Calculated properties

Q: What does PBEsol give for La3AuGa5 (space group P-62m)?
A: The average DOS within approximately ±0.2 eV of the Fermi level is 0.525 states/eV per atom.